DFT results

Q: What does RPBE//rev-vdW-DF2 give for the reaction Ta(CH3O)4(NH2)* → Ta(CH3O)4(NH)* + H* on N-terminated ε-TaN(10-11) (remark: this method puts whole depositions too far uphill; a bond is so stretched that an adsorbate may be little more than its pieces)?
A: The reaction energy (each species adsorbed separately) is -0.89 eV.

Task: estimate the r²SCAN+rVV10//rev-vdW-DF2 result for the reaction iPr-amd* → CH3CH(CH3)NC(CH2)NCH(CH3)CH3* + H* on Al/Cu-terminated η2-CuAl(001) (axes b < c < a) (iPr-amd: N,N'-diisopropylacetamidinate) (remark: not checked against measurements).
Answer: reaction energy (each species adsorbed separately) 0.39 eV

Q: What does rev-vdW-DF2 give for *CH3OH → *CH3O + *H on Ir(211) predosed with fluorine to 12.8 atoms nm⁻² (1.09 nm² cell) (remark: not checked against measurements; the layer rearranges into a higher form than its reference, and a lower one may exist)?
A: The reaction energy (each species adsorbed separately) is 1.22 eV.

Task: estimate the optB88-vdW//rev-vdW-DF2 result for *H2O2 → *OOH + *H on Rh(111) predosed with chlorine to 6.0 atoms nm⁻² (1.01 nm² cell) (remark: not checked against measurements; an adsorbed state may be short-lived).
Answer: reaction energy (each species adsorbed separately) 0.39 eV

Q: What does rev-vdW-DF2 give for the elementary step H2O* → OH* + H* at the Si/Ti-terminated (0001) surface of Ti5Si3 (remark: not checked against measurements; the program warned about an electronic state)?
A: The reaction energy (each species adsorbed separately) is -2.82 eV.

Task: estimate the RPBE//rev-vdW-DF2 result for Al(CH3)3* → Al(CH3)2* + CH3* on Ta-precovered, Al-terminated Al3Ta(110) (17.9 Ta/nm²) (1.4 nm² cell) (remark: this method puts whole depositions too far uphill; an adsorbed state may be short-lived; it may split as it lands).
Answer: reaction energy (each species adsorbed separately) -0.84 eV

Q: What does optB88-vdW//rev-vdW-DF2 give for the reaction MoO2(acac)2* → MoO2(acac)* + acac* on Mo(111) (acac: acetylacetonate) (remark: this method puts whole depositions too far uphill)?
A: The reaction energy (each species adsorbed separately) is -1.16 eV.

Q: What does r²SCAN+rVV10//rev-vdW-DF2 give for the reaction Si2H6* → SiH3SiH2* + H* on Si-terminated PtSi(011) (axes b < a < c) precovered with 3.8 CH2CHCH2 per nm² (1.58 nm² cell) (remark: not checked against measurements)?
A: The reaction energy (each species adsorbed separately) is -0.63 eV.

Task: estimate the r²SCAN+rVV10//rev-vdW-DF2 result for the reaction CH3C(CH2)CH3* → CH3C(CH2)CH2* + H* on Al-terminated NiAl(100) (remark: not checked against measurements).
Answer: reaction energy (each species adsorbed separately) -0.39 eV

Task: estimate the r²SCAN+rVV10//rev-vdW-DF2 result for the reaction Zr(CH3)2Cp2* → Zr(CH3)2(Cp)* + (Cp)* on Al-terminated D023-ZrAl3(110) (remark: this method puts whole depositions too far uphill).
Answer: reaction energy (each species adsorbed separately) -0.76 eV

Q: What does HSE06-D3(BJ)//r²SCAN+rVV10 give for the ligand transfer Cl* + HCOOH → HCOO* + HCl, which hands HCOO to a top Hf atom (originally bonded to 4 O and 3 Cl) on chlorinated monoclinic HfO2(-111), with 9.2 Cl per nm² (1.31 nm² cell) (remark: not checked against measurements; a far lower form of the product probably exists; includes the strain of a crowded layer; the product has a lower form)?
A: The reaction energy (from the separated reactants to the separated products) is 0.35 eV.

Q: What does optB88-vdW//rev-vdW-DF2 give for the fragmentation of adsorbed AlH(CH3)2Cl into AlH(CH3)Cl and CH3 adspecies on Al-terminated Ni2Al3(10-11) (remark: this method puts whole depositions too far uphill)?
A: The reaction energy (each species adsorbed separately) is -0.53 eV.